Calculated properties

According to r²SCAN + T-matrix and Boltzmann transport, tungsten substituting for carbon (W(C)) in 4H-silicon carbide (4H phase, 1×10²⁰ cm⁻³ of off-center W_C(h) in the +2 charge state, akin to a vacancy-interstitial complex, without electron-phonon scattering, orientationally averaged) (remark: this method missed its lab check on dopants that give free carriers; the defect's scattering is probably a little low) has a lattice thermal conductivity (LTC) at T = 200 K of 117 W/m·K, a lattice thermal conductivity (LTC) at T = 400 K of 69.8 W/m·K and a lattice thermal conductivity (LTC) at T = 600 K of 54.3 W/m·K.